We ran DFT-r2SCAN on an In atom (bonded to 6 O; 2.71 Å from the defect) at interstitial H (charge -1; as a hydroxyl; nearest metals In at 2.6 Å, In at 2.7 Å, In at 2.7 Å, In at 2.7 Å and In at 2.9 Å) in glassy In₂O₃ (remark: not checked against measurements; a learned potential made the glass; it may ionize in a larger cell; metals trap two of the electrons, and in HSE06 such forms are almost never as stable as charge +1; without the cell's charged background, about 0.2 eV higher per unit of positive charge; with the core hole its sign may differ) and found that its initial-state In 1s binding-energy shift (relative to its element's mean in the defect-free film) is 0.21 eV and its initial-state In 1s binding-energy shift (relative to the same atom without the defect) is 0.14 eV. When the reaction Rh(EtCp)(chd)* → Rh(cyclo[CH2CHCHCHCHCH])(EtCp)* + H* on Rh(211) precovered with 7.3 CO per nm² (1.78 nm² cell, chd: 1,3-cyclohexadiene) is calculated with harmonic transition-state theory on RPBE//rev-vdW-DF2 (remark: the barrier may be far too high, as the path may not begin at the reactant's lowest pose; the barrier may be too low, as DFT didn't follow the whole path; may be too fast, as any rise to the separated fragments isn't counted), the log10 of the reaction probability per collision from the gas (300 °C, if the layer doesn't block it) is -32.3. We ran r2SCAN+rVV10 on an unsupported 6-cation-layer ZrO₂ (010) slab cleaved from the antipolar Pbca phase (indexing cell 10.1 Å × 5.3 Å × 5.1 Å, O-to-NH substitution density of 2 per 51 Å² per side) (remark: not checked against measurements) and found that its surface stress along the cell's 5.08 Å edge (positive if tensile) is -2.98 N/m, its surface stress perpendicular to the cell's 5.08 Å edge (positive if tensile) is -4.79 N/m and its magnitude of the shear surface stress along the cell's 5.08 Å edge is 0.22 N/m. When the ligand transfer F* + AlCl3 → Cl* + AlFCl2, which hands Cl to a top Mg atom (originally bonded to 5 F) on MgF₂(110) surface (surface unit cell of 1.58 nm²) is calculated with RPBE//r2SCAN+rVV10 (remark: not checked against measurements; the ligand ends on another atom), the reaction energy (from the most strongly bound state found to the separated products) is 1.29 eV.